TaNbMoMn(110) [F-43m, cubic], 8.8 Å film by r2SCAN -> E_vac − EF 4.57 eV
Hf2Ta5C7 [R-3m, rhombohedral], B_C (site 4 of 4), 4.76% B by r2SCAN -> unit cell dimension a 3.192 Å, c 54.73 Å, average nearest-neighbor distance at the 6-coordinate dopant site 2.250 Å, relative change in mean atomic volume 0.391 %
MgPbSnS3(11-20) [P3m1, trigonal], 4.0 Å film by HISS -> electron affinity 2.47 eV
HfZrCu2Sn4 [P4mm, tetragonal], Zr_Cu (q = 0), 32-atom cell, from the pure elements by PET-OMAD-S (machine-learned potential) -> formation enthalpy 0.74 eV
CsLaIn2Br6 [R3], neutral Br vacancy (2-fold site), 30-atom cell by PBEsol -> net spin magnetisation per cell 1 Bohr magnetons, largest single-site spin moment (m_max) 0.149 Bohr magnetons
ordered Cd0.8Hg0.2O(100) [C2/m, monoclinic], 9.6 Å film by LDA (remark: doubtful) -> E_vac − EF 5.40 eV
KNaC2 [Pnma] by SCAN+rVV10 (remark: doubtful: it includes the strain energy of another functional's geometry) -> heat of formation 0.08 eV per atom
Mg4RhGa [I4/mcm], neutral Rh vacancy, 24-atom cell by r2SCAN+rVV10 -> mean density of states in a window of roughly ±0.4 eV centred on EF 0.366 states/eV per atom
V8Ir(110) [I4/mmm, tetragonal], 12.6 Å film by r2SCAN -> E_vac − EF 4.85 eV
ordered Hf0.25Zr0.75P [P3m1, trigonal], P_i (q = 0), 32-atom cell, from the pure elements by r2SCAN+D3(BJ) -> formation enthalpy 3.19 eV
Y3ZnGa2(110) [P4/mmm, tetragonal], 5.0 Å film by r2SCAN -> calculated bandgap 0.00 eV
Hg2As3Br [C2/c], (110) surface, 12.1 Å film by HSE06 (remark: doubtful: it includes the strain energy of another functional's geometry) -> surface energy per unit area 0.18 J/m2
TiAu4 [C2/m], Ga substituting for Au, 1 in 24 by HISS -> mean density of states in a window of roughly ±0.4 eV centred on EF 0.372 states/eV per atom
Ca3Ni4Si4 [I-43m, cubic], Ni_Si (q = 0), 33-atom cell, from the pure elements by PET-OMat-S (machine-learned potential) -> formation enthalpy 1.59 eV
Mn2FeNi(100) [I-4m2, tetragonal], 7.0 Å film by SOGGA (remark: doubtful) -> mean density of states in a window of roughly ±0.2 eV centred on EF 1.337 states/eV per atom, spin polarisation of the electronic states near the Fermi level -18.04 %, largest single-site spin moment (m_max) 3.243 Bohr magnetons
Ta2CrS5Se [Cm, monoclinic] by HISS -> mean density of states in a window of roughly ±0.2 eV centred on EF 0.212 states/eV per atom, spin polarisation of the electronic states near the Fermi level -100 %, largest single-site spin moment (m_max) 2.816 Bohr magnetons
YGaN2(11-20) [P3m1, trigonal], 5.3 Å film by rSCAN -> VBM depth below vacuum 3.95 eV
Pd8ZnIn2, (110) film, about 12 Å thick (on the ordered crystal's own axes), with Tl for the outermost In by HSE06 -> mean density of states in a window of roughly ±0.2 eV centred on EF 0.292 states/eV per atom
Cd2Hg4Se3Te3 [Cm, monoclinic], Va_Te (q = 0) (next to 1 Cd and 3 Hg), 36-atom cell, from the pure elements by PBEsol -> formation enthalpy 1.55 eV
ordered Sc0.625Al0.375N [P2/m, monoclinic], O_N (site 2 of 4), 1 in 16 by MACE-MPA-0 (machine-learned potential) -> substitution energy E_sub -3.17 eV
Pb3O4 [P42/mbc], P substituting for Pb (6-fold site), 1 in 12 by r2SCAN -> unit cell dimension a 8.743 Å, c 6.525 Å, average nearest-neighbor distance at the 6-coordinate dopant site 1.745 Å, relative change in mean atomic volume -5.101 %
Nb2Co3Cu(010) [Ama2, orthorhombic], 12.3 Å film by HSE06 -> E_vac − EF 4.21 eV
CaY3 [P63/mmc, hexagonal] by HSE06 -> calculated bandgap 0.00 eV
SrPb2SnTe4 [P4/mmm], neutral Sn-on-Te antisite (next to 2 Pb and 4 Sn), 32-atom cell, from the pure elements by LDA (remark: doubtful: it includes the strain energy of another functional's geometry) -> formation enthalpy 1.83 eV